Computed values

- clean InN (11-20), reaction GeH4(g) → GeH3* + H* (dissociative adsorption; GeH3 goes to the N atom and H to the In atom) at two bonded surface atoms (bare In and bare N), 1.40 nm² cell: transition-state theory on ωB97M-V//r²SCAN+rVV10 (remark: r2SCAN+rVV10 missed its lab check on barriers) log10 of the rate of crossing the barrier in s⁻¹ (from the gas at 1 Torr, per free site, 400 °C) 1.2, log10 of the rate of crossing the barrier in s⁻¹ (from the gas at 1 Torr, per free site, 550 °C) 1.5, log10 of the rate of crossing the barrier in s⁻¹ (from the gas at 1 Torr, per free site, 700 °C) 1.7, log10 of the rate constant of crossing the barrier in s⁻¹ (from the adsorbed state, 400 °C) 7.1, log10 of the rate constant of crossing the barrier in s⁻¹ (from the adsorbed state, 550 °C) 8.0, log10 of the rate constant of crossing the barrier in s⁻¹ (from the adsorbed state, 700 °C) 8.6
- single Ni adatom at a square-microfacet (A-type) step on the Au(111) surface: r²SCAN+rVV10 (remark: this method missed its lab check on metal adatoms) adsorption energy at the step's foot, from the free atom (negative if bound) -3.859 eV
- a-In-Ga-O (cation ratio In:Ga = 1:2), O atom (bonded to 1 In and 2 Ga; 3.72 Å from the defect) at interstitial H (charge -1; as H on metal; nearest metals Ga at 1.6 Å, Ga at 1.8 Å, Ga at 2.9 Å, Ga at 3.1 Å and In at 3.2 Å): HSE06 on r²SCAN geometries (remark: such values missed their lab check; a learned potential made the glass; usually not the lowest form at this charge; includes a lasting rearrangement of the glass) quadrupole coupling C_Q of ¹⁷O 4.38 MHz
- bare monoclinic HfO2(001), surface Hf atom (bonded to 5 O, and to O of the adsorbate; 0.8 Å below the adsorbate-free surface's top heavy atom) beside intact adsorbed N2O, coverage 0.95 per nm²: HSE06 ΔSCF on r²SCAN+rVV10 geometries (remark: its lab check passed, but had no case like this; the surface is metastable, as it has a lower form; less sure for a transition metal in a compound) core-level Hf 4f7/2 binding-energy shift (relative to the substrate's own line) 0.08 eV
- reaction Ti(CH3CH(CH3)O)4* → Ti(CH3CH(CH3)O)3* + CH3CH(CH3)O* on Si-terminated C54-TiSi2(111) precovered with 8.8 Si per nm², 1.82 nm² cell: harmonic transition-state theory on optB88-vdW//rev-vdW-DF2 (remark: the same calculation in rev-vdW-DF2 missed its lab check on clean surfaces' barriers; the search may have missed a lower arrangement of the layer; the path may rise further; only an estimate, as no saddle converged; may be too fast, as any rise to the separated fragments isn't counted) log10 of the forward rate constant in s⁻¹ (200 °C) 8.4, log10 of the forward rate constant in s⁻¹ (300 °C) 9.1, log10 of the forward rate constant in s⁻¹ (400 °C) 9.6, log10 of the reaction probability per collision from the gas (300 °C) 0.0
- pristine (0001) face of beta-Si3N4, gain peak (mostly the antisymmetric C-H stretch of CH3 bonded to N; the lower in wavenumber of 2 such) in the infrared difference spectrum (after less before, reacting groups only, field normal to the surface, 20 cm-1 line width) of the step SiMe3(NMe2) → SiMe3* + NMe2*, 1.5 nm² cell: r²SCAN+rVV10 (remark: such values missed their lab check in r2SCAN+rVV10; the product may have lower forms) harmonic wavenumber 3028 cm-1
- molecular N2 at an interstitial site in a-In-Zn-O (In:Zn atomic ratio 2:1), mean over sites beside voids: r²SCAN + transition-state theory (remark: a learned potential made the glass; not checked against measurements; a lower hop is often missed; one hop doesn't show how mobile it is) log10 of the lowest-barrier hop's rate per second (charge 0, N2 moves to another place, at 100 °C) -6.0, log10 of the lowest-barrier hop's rate per second (charge 0, N2 moves to another place, at 250 °C) -0.7, log10 of the lowest-barrier hop's rate per second (charge 0, N2 moves to another place, at 400 °C) 2.2
- Ta(CH3)3Cl2* on Al-terminated Al3Ta(110) precovered by C2H5* at 5.0 nm⁻², 1.4 nm² cell: rev-vdW-DF2 Ta-C bond length within the adsorbate 2.15 Å, longest Ta-Cl bond length within the adsorbate 2.33 Å
- anatase TiO2 (101) (bulk I41/amd, free-standing slab, 6 cation layers), 2×1 cell, bare, doped with 1 Mg for Ti and 1 O vacancy per 39 Å² cell, dopants in the outermost cation layer: one-shot HSE06 on r²SCAN+rVV10 orbitals and geometries (remark: the same calculation in r2SCAN+rVV10 missed its lab check) segregation energy from the film's middle (negative if favorable) -0.595 eV per Mg
- hydrogen-terminated Si(001)-2×1 surface, reaction CH3(g) + H* → CH4(g) (abstraction by a radical) at a surface Ge atom next to Si, 2.36 nm² cell: HSE06-D3(BJ)//r²SCAN+rVV10 with a CCSD(T) cluster correction (remark: r2SCAN+rVV10 missed its lab check on barriers) activation barrier (from the adsorbed state) 0.12 eV, transition-state energy (relative to the separated reactants) -0.02 eV, reverse barrier (from the adsorbed products) 1.62 eV, overall barrier (largest rise from any state to a later one, desorption included) 0.15 eV
- aqueous conversion of [WOF(OH)3]⁻ (distorted trigonal bipyramidal, doublet) to [WOF(OH)3(H2O)]⁻ (octahedral, doublet), balanced by liquid water: PBE0-D3(BJ)/SMD//B3LYP-D4 with no outer waters (remark: not checked against measurements) standard Gibbs energy change at 25 °C 13.1 kJ/mol
- orthorhombic PdSi (palladium monosilicide) [Pnma, No. 62], freestanding (001) thin film (t = 0.61 nm), 8 atomic layers, both faces Si-terminated and cut 0.73 Å above the next Pd layer: RPBE on rescaled r²SCAN geometries (remark: not checked against measurements) excess energy over the bulk crystal (0 K) 0.406 eV/atom, excess energy per nominal surface area (0 K) 1.32 J/m²
- cleavage of the Si–Si bond in the Si cluster model SiH(SiH3)2-SiH3 by HF in water, 2 further explicit waters, etchant at 1 mol/L, direct path with no adduct: PBE0-D3(BJ)/SMD//B3LYP-D4 (remark: this method missed its lab check) Gibbs energy of the reactant complex relative to the separated reactants (25 °C) 31.2 kJ/mol, Gibbs energy of the transition state relative to the separated reactants (Si-F forms, Si-Si breaks and 3 H transfers, 25 °C) 137.8 kJ/mol, Gibbs energy of the product complex relative to the separated reactants (25 °C) -8.9 kJ/mol
- O vacancy in the interface region of SiO2 on relaxed Si0.25Ge0.75(001), 2.9 Å into the amorphous SiO2 from interface 2, at a site bonded to 2 Si: HSE06 (remark: one site in one model) net spin moment (charge state +2) 0.00 μB, shortest distance across the vacancy, Si-Si (charge state +2) 4.78 Å
- cubic Al3InP4 [P-43m, No. 215], Re on the In site, an ordered alloy: HSE06 (remark: a charge may not be stable) highest stable charge 2 e
- a single Co adatom on one layer of pseudomorphic Pd on Cu(100): transition-state theory on PBEsol (remark: not checked against measurements; the adatom is partly embedded, or the surface buckles under it; probably depends on the cell's size; the added element's arrangement is assumed; the prefactor is assumed, and may be tenfold off) rate per path of hopping in the easiest direction (25 °C) 180 s⁻¹, rate per path of hopping in the easiest direction (100 °C) 30000 s⁻¹, rate per path of hopping in the easiest direction (250 °C) 1.1e+07 s⁻¹, rate per path of hopping in the easiest direction (400 °C) 3e+08 s⁻¹